Calculations on the 20 non-hydroxyl O atoms (those within 4 Å of the defect) at an O vacancy holding two H (charge +2; as one H on metal and a hydroxyl; the missing O was bonded to 2 In and 1 Zn; nearest metals In at 2.0 Å, In at 2.3 Å, Zn at 2.7 Å, Ga at 3.4 Å and Ga at 3.6 Å) in amorphous form of InGaZnO<sub>4</sub> with DFT-r2SCAN (remark: not checked against measurements; a learned potential made the glass; the structure isn't a minimum in HSE06; without the cell's charged background, about 0.2 eV higher per unit of positive charge) yield an average O 1s XPS binding-energy shift (initial-state approximation, referenced to the same atoms without the defect) of 0.12 eV.